Computed values

Within PBEsol, Ba-site co-substituted BaTiO3 perovskite (1 Bi + 1 Na, 8-f.u. cell) (lowest arrangement found, stress-free, space group Cm) (remark: not checked against measurements; functionals give different space groups) is found to have a lowest non-acoustic phonon frequency at the gamma point (40-atom cell, LO-TO splitting omitted) of 53 cm-1 and a maximum zone-center optical frequency ω_max for the 40-atom cell excluding LO-TO splitting of 791 cm-1. Within PBEsol, rock-salt MgO with 2 Ga for Mg and 1 Mg vacancy in 16 formula units (lowest arrangement found, stress-free, space group I4/mmm) (remark: not checked against measurements) is found to have a lowest non-acoustic phonon frequency at the gamma point (31-atom cell, LO-TO splitting omitted) of 150 cm-1 and a maximum zone-center optical frequency ω_max for the 31-atom cell excluding LO-TO splitting of 601 cm-1. a perovskite superlattice with BaTiO3 and BaSnO3 layered parallel to the (001) plane (1 and 1 cation planes in turn, stress-free, space group Amm2) was studied in PBEsol (remark: not checked against measurements), where its lowest non-acoustic phonon frequency at the gamma point (40-atom cell, LO-TO splitting omitted) equals 57 cm-1 and its maximum zone-center optical frequency ω_max for the 40-atom cell excluding LO-TO splitting equals 763 cm-1. Sr5Ti4O13 in the Ruddlesden-Popper structure with lanthanum on strontium sites and scandium on titanium sites (1 La and 1 Sc in 2 formula units) (lowest arrangement found, stress-free, space group P1) was studied in PBEsol (remark: not checked against measurements), where its lowest non-acoustic phonon frequency at the gamma point (44-atom cell, LO-TO splitting omitted) equals 46 cm-1 and its maximum zone-center optical frequency ω_max for the 44-atom cell excluding LO-TO splitting equals 801 cm-1.